{"formula": "Ca4Ag3Ge", "sg": "R-3m", "xc": "r2SCAN+SOC", "mean density of states in a window of roughly ±0.4 eV centred on EF [states/eV per atom]": 0.415}
{"formula": "CsNaC2", "sg": "Pbcm", "case": "neutral C vacancy (5-fold site), 32-atom cell", "xc": "HSEsol", "remark": "doubtful: a label or description may not fit the structure that was computed", "computed maximum bandgap in the neighbourhood of the Fermi energy [eV]": 1.561, "computed HOMO-LUMO gap [eV]": 1.561, "net magnetic moment of the simulation cell (spin only) [μB]": 2}
{"formula": "Ta3MnIr4", "sg": "Cmmm", "xc": "PBEsol+DMFT", "max. long-lived d moment (PM state) [μB]": 1.714, "largest instantaneous d-shell magnetic moment [μB]": 2.547, "quasiparticle mass renormalization": 2.529}
{"formula": "CoSn (10-10)", "sg": "P6_3/mmc", "case": "13.3 Å thin film", "xc": "v2-sregTM", "work function [eV]": 4.32}
{"formula": "RbMgSbBr6", "sg": "P312", "xc": "HSEsol", "remark": "doubtful", "CBM effective mass [m_0]": 0.96}
{"formula": "BaIrPtO6 (11-20)", "sg": "P312", "case": "10.6 Å thin film", "xc": "HSE", "remark": "doubtful", "computed band gap [eV]": 1.26}
{"formula": "Mo2P3As", "sg": "Cm", "case": "neutral Va_As, periodic cell with 36 atoms", "xc": "HSE", "mean density of states in a window of roughly ±0.4 eV centred on EF [states/eV per atom]": 0.199}
{"formula": "Ga3Al19In2Sb24", "sg": "P31m", "case": "close pair", "xc": "GGA-PBEsol", "pair association energy (negative favors association) [eV]": 0.067}
{"formula": "Sn4TeS7", "case": "neutral Va_Sn (next to 6 S) in a sheet, periodic cell with 36 atoms", "xc": "HSE", "computed maximum bandgap in the neighbourhood of the Fermi energy [eV]": 1.477, "computed HOMO-LUMO gap [eV]": 1.477}
{"formula": "La2Zn3Ge", "sg": "Pmm2", "case": "Ag_Zn (next to 2 Ge and 1 Zn), 1/12 substitution", "xc": "MACE-MPA-0 (machine-learned potential)", "substitution energy [eV]": 0.26}
{"formula": "Rh4InSn6 (100)", "sg": "I-42m", "case": "10.3 Å thin film", "xc": "GGA-PBEsol", "specific surface energy [J m-2]": 1.38}
{"formula": "Fr2NiCl6", "sg": "Fm-3m", "case": "neutral Cu_i, 36-atom cell, μi = μi(pure element)", "xc": "HSE", "remark": "doubtful: it includes the strain energy of another functional's geometry", "formation enthalpy [eV]": -2.61}